{"compound": "Sr3NbTi2O9", "space_group": "Cmmm", "system": "neutral O vacancy defect (site 4 of 4), 30-atom cell, from the pure elements", "method": "MACE-MPA-0 (machine-learned potential)", "defect formation enthalpy ΔHf [eV]": 6.02}
{"compound": "Al3N2P", "space_group": "Cm", "system": "neutral P vacancy defect (site 2 of 2), 36-atom cell, from the pure elements", "method": "SOGGA", "defect formation enthalpy ΔHf [eV]": 1.33}
{"compound": "TaNb3Co8", "space_group": "P3m1", "system": "neutral antisite Co on the Nb sublattice (next to 12 Co, 3 Nb and 1 Ta), 36-atom cell, from the pure elements", "method": "r²SCAN", "defect formation enthalpy ΔHf [eV]": 0.21}
{"compound": "Sc4H11F", "space_group": "Cm", "system": "neutral O interstitial, 32-atom cell, from the pure elements", "method": "MACE-MPA-0 (machine-learned potential)", "defect formation enthalpy ΔHf [eV]": -3.47}
{"compound": "InNiGe", "space_group": "F-43m", "system": "neutral In vacancy defect, 24-atom cell, from the pure elements", "method": "HSE06", "remark": "doubtful: it includes the strain energy of another functional's geometry", "defect formation enthalpy ΔHf [eV]": 2.03}
{"compound": "ZrIrGa2", "space_group": "Cmcm", "system": "neutral antisite Ga on the Ir sublattice, 32-atom cell, from the pure elements", "method": "PET-MAD-S 1.6 (machine-learned potential)", "defect formation enthalpy ΔHf [eV]": 1.46}
{"compound": "BaRuSbO6", "space_group": "P312", "system": "neutral Ba self-interstitial, 27-atom cell, from the pure elements", "method": "BLYP", "remark": "doubtful: it includes the strain energy of another functional's geometry", "defect formation enthalpy ΔHf [eV]": -2.82}
{"compound": "LaZnSbO", "space_group": "R-3m", "system": "neutral O vacancy defect, 32-atom cell, from the pure elements", "method": "r²SCAN", "defect formation enthalpy ΔHf [eV]": 6.40}
{"compound": "Cd3Zn5Se8", "space_group": "Pmm2", "system": "neutral Zn vacancy defect (site 5 of 5), 32-atom cell, from the pure elements", "method": "r²SCAN+D3(BJ)", "remark": "doubtful: it includes the strain energy of another functional's geometry", "defect formation enthalpy ΔHf [eV]": 3.85}
{"compound": "YNi2GeP", "space_group": "I4mm", "system": "neutral Ge vacancy, 25-atom cell, from the pure elements", "method": "HSE06", "remark": "doubtful: it includes the strain energy of another functional's geometry", "defect formation enthalpy ΔHf [eV]": 2.46}
{"compound": "CaPt2B2C", "space_group": "I4/mmm", "system": "neutral C vacancy defect, 30-atom cell, from the pure elements", "method": "PBEsol", "defect formation enthalpy ΔHf [eV]": 0.89}
{"compound": "ZrRh3Zn2", "space_group": "P-3m1", "system": "neutral antisite Zn on the Zr sublattice, 36-atom cell, from the pure elements", "method": "PBEsol", "defect formation enthalpy ΔHf [eV]": 1.40}
{"compound": "Ir3Cu", "space_group": "C2/m", "system": "neutral C interstitial, 36-atom cell, Ir-rich", "method": "BEEF-vdW", "remark": "doubtful: it includes the strain energy of another functional's geometry", "defect formation enthalpy ΔHf [eV]": 2.24}
{"compound": "Pd4Au3In2", "space_group": "C2/m", "system": "neutral Au vacancy defect (next to 3 Au, 3 In and 6 Pd), 36-atom cell, from the pure elements", "method": "HSE06", "remark": "doubtful: it includes the strain energy of another functional's geometry", "defect formation enthalpy ΔHf [eV]": 0.95}
{"compound": "RuIrNi2Al4", "space_group": "R-3m", "system": "neutral Ir vacancy, 32-atom cell, from the pure elements", "method": "OFR2", "remark": "doubtful: it includes the strain energy of another functional's geometry", "defect formation enthalpy ΔHf [eV]": 1.35}
{"compound": "Fe4PtPd3", "space_group": "Cmmm", "system": "neutral Pd vacancy defect (site 2 of 3), 32-atom cell, from the pure elements", "method": "PET-OMat-S (machine-learned potential)", "defect formation enthalpy ΔHf [eV]": 2.16}
{"compound": "InGa2P2Sb", "space_group": "Cm", "system": "neutral P-on-In antisite, 36-atom cell, from the pure elements", "method": "PET-OMat-S (machine-learned potential)", "defect formation enthalpy ΔHf [eV]": 2.04}
{"compound": "TaW2SnS8", "space_group": "Imm2", "system": "neutral Li interstitial, 24-atom cell, from the pure elements", "method": "r²SCAN+rVV10+SOC", "remark": "doubtful: it includes the strain energy of another functional's geometry", "defect formation enthalpy ΔHf [eV]": -1.75}
{"compound": "Li5Tl2", "space_group": "R-3m", "system": "neutral Li vacancy defect (site 2 of 3), 28-atom cell, Li-rich", "method": "PBEsol", "defect formation enthalpy ΔHf [eV]": 0.99}
{"compound": "SnGe3", "space_group": "C2", "system": "neutral Ge vacancy defect (site 3 of 5), 36-atom cell, Sn-rich", "method": "PET-OMat-S (machine-learned potential)", "defect formation enthalpy ΔHf [eV]": 1.85}
{"compound": "CdPd3O4", "space_group": "Pm-3n", "system": "neutral Cd vacancy defect, 32-atom cell, from the pure elements", "method": "PET-OMat-S (machine-learned potential)", "defect formation enthalpy ΔHf [eV]": 1.09}
{"compound": "Rh2CuGe", "space_group": "Fm-3m", "system": "neutral N interstitial, 32-atom cell, from the pure elements", "method": "LDA", "remark": "doubtful: it includes the strain energy of another functional's geometry", "defect formation enthalpy ΔHf [eV]": 1.87}
{"compound": "MgZrRhCu", "space_group": "F-43m", "system": "neutral Mg vacancy defect, 32-atom cell, from the pure elements", "method": "PET-OMat-S (machine-learned potential)", "defect formation enthalpy ΔHf [eV]": 2.25}
{"compound": "TiNiGe", "space_group": "P4/nmm", "system": "neutral antisite Ti on the Ni sublattice, 24-atom cell, from the pure elements", "method": "HSE06", "remark": "doubtful: it includes the strain energy of another functional's geometry", "defect formation enthalpy ΔHf [eV]": 0.81}
{"compound": "RbAuF6", "space_group": "R-3", "system": "neutral F vacancy defect, 24-atom cell, from the pure elements", "method": "PBEsol", "remark": "doubtful: two programs disagree under PBEsol", "defect formation enthalpy ΔHf [eV]": 1.75}
{"compound": "Ti3B2", "space_group": "P4/mbm", "system": "neutral C interstitial, 30-atom cell, B-rich", "method": "SevenNet-l3i5 (machine-learned potential)", "defect formation enthalpy ΔHf [eV]": -0.48}
{"compound": "MnZnCr4S8", "space_group": "F-43m", "system": "neutral S vacancy (next to 3 Cr and 1 Zn), 28-atom cell, from the pure elements", "method": "r²SCAN", "defect formation enthalpy ΔHf [eV]": 3.92}
{"compound": "VIr7", "space_group": "Fm-3m", "system": "neutral Ir vacancy defect (next to 12 Ir), 32-atom cell, Ir-rich", "method": "r²SCAN+D3(BJ)", "defect formation enthalpy ΔHf [eV]": 2.20}
{"compound": "Mg2Pb3S3Se2", "space_group": "Cm", "system": "neutral Pb vacancy defect (site 2 of 3), 30-atom cell, from the pure elements", "method": "optB86b-vdW", "remark": "doubtful: it includes the strain energy of another functional's geometry", "defect formation enthalpy ΔHf [eV]": 2.23}
{"compound": "In2GaAs3", "space_group": "P21", "system": "neutral As self-interstitial, 24-atom cell, from the pure elements", "method": "r²SCAN+D4", "remark": "doubtful: it includes the strain energy of another functional's geometry", "defect formation enthalpy ΔHf [eV]": 2.39}
{"compound": "W3B", "space_group": "Cmcm", "system": "neutral B vacancy defect, 24-atom cell, B-rich", "method": "r²SCAN", "defect formation enthalpy ΔHf [eV]": 2.59}
{"compound": "HfWCr4", "space_group": "F-43m", "system": "neutral Cr vacancy defect, 24-atom cell, from the pure elements", "method": "MS0", "defect formation enthalpy ΔHf [eV]": 2.60}